We ran ωB97M-V//PBE0-D3(BJ) on the gas-phase reaction Ti2F8 → 2 TiF4 (remark: not checked against measurements) and found that its ΔHd at 298 K (dissociation) is 33.1 kJ/mol.

We ran ωB97M(2)//PBE0-D3(BJ) on the gas-phase reaction [AlMe2(OH)]2 → 2 AlMe2(OH) (remark: not checked against measurements) and found that its enthalpy change of dissociation at 298 K is 226.4 kJ/mol.

We ran ωB97M(2)//PBE0-D3(BJ) on the gas-phase reaction [Ge(NMe2)2]2 → 2 Ge(NMe2)2 (remark: not checked against measurements) and found that its enthalpy change of dissociation at 298 K is 86.6 kJ/mol.

We ran ωB97M-V//PBE0-D3(BJ) on the gas-phase reaction [BMe2Br]2 → 2 BMe2Br (remark: not checked against measurements; the dimer is a loose pair) and found that its enthalpy change of dissociation at 298 K is 15.0 kJ/mol, its Gibbs free energy change of the reaction at 298 K and 1 bar is -30 kJ/mol, its Gibbs free energy change of the reaction at 500 K and 1 bar is -66 kJ/mol and its Gibbs free energy change of the reaction at 700 K and 1 bar is -102 kJ/mol.

We ran CCSD(T)//PBE0-D3(BJ) on the gas-phase reaction [BMe2(OMe)]2 → 2 BMe2(OMe) (remark: not checked against measurements) and found that its enthalpy change of dissociation at 298 K is 29.4 kJ/mol.

We ran ωB97M-V//PBE0-D3(BJ) on the gas-phase reaction [HfPh4]2 → 2 HfPh4 (remark: not checked against measurements) and found that its enthalpy change of dissociation at 298 K is 98.3 kJ/mol, its Gibbs free energy change of the reaction at 298 K and 1 bar is 18 kJ/mol, its Gibbs free energy change of the reaction at 500 K and 1 bar is -36 kJ/mol and its Gibbs free energy change of the reaction at 700 K and 1 bar is -89 kJ/mol.

We ran PBE0-D3(BJ) on the gas-phase reaction [GaH2Me]2 → 2 GaH2Me (remark: not checked against measurements) and found that its enthalpy change of dissociation at 298 K is 108.3 kJ/mol and its reaction entropy at 298 K and 1 bar is 156 J/(mol K).